DFT results

formula & space group & system & theory & result \\
\hline
tetragonal TiAl(001) slab & I4$_1$/amd & 6.6 Å film & DFT (r2SCAN) & mean distance to the nearest neighbour 2.717 Å; distance between the film's outermost nuclei 4.302 Å; shortest distance between two atoms 2.716 Å \\
YbZnSn & - & (11-20) film, about 9 Å thick, with In for the outermost Sn & DFT (PBEsol) & mean distance to the nearest neighbour 2.809 Å; height between the outermost atoms 7.374 Å; distance from a replaced site to the nearest atom of the rest of the film 2.728 Å \\
orthorhombic Ca$_2$Ni(010) slab & Pnma & 5.9 Å film & DFT (r2SCAN) & mean distance to the nearest neighbour 2.649 Å; distance between the film's outermost nuclei 5.646 Å; shortest distance between two atoms 2.280 Å \\
Ba2TaN3 & C2/c & (001) surface, 13.2 Å film & hybrid DFT (HSE06) & mean distance to the nearest neighbour 2.177 Å; distance between the film's outermost nuclei 11.59 Å; shortest distance between two atoms 1.874 Å \\
trigonal MgCdSSe(11$\bar{2}$0) slab & P3m1 & 4.2 Å film & hybrid DFT (HSE06) & mean distance to the nearest neighbour 2.454 Å; distance between the film's outermost nuclei 2.534 Å; shortest distance between two atoms 2.372 Å \\
orthorhombic HgZn$_4$STe$_4$(100) slab & Imm2 & 4.3 Å film & hybrid DFT (HSE06) & mean distance to the nearest neighbour 2.483 Å; distance between the film's outermost nuclei 3.290 Å; shortest distance between two atoms 2.290 Å \\
monoclinic Rh$_2$Cu$_5$(100) slab & C2/c & 11.4 Å film & DFT (r2SCAN) & mean distance to the nearest neighbour 2.511 Å; distance between the film's outermost nuclei 10.34 Å; shortest distance between two atoms 2.473 Å \\
Pd4Au3 & Immm & (010) surface, 7.9 Å film & DFT (r2SCAN) & mean distance to the nearest neighbour 2.800 Å; distance between the film's outermost nuclei 6.108 Å; shortest distance between two atoms 2.769 Å \\